First-principles data

Within r2SCAN meta-GGA, WReAlSi (P4/nmm) is found to have a formation energy of -0.30 eV/atom. Within r2SCAN+rVV10, Zr<sub>5</sub>SnB<sub>8</sub>Bi (P3m1) is found to have a formation energy of -0.88 eV/atom.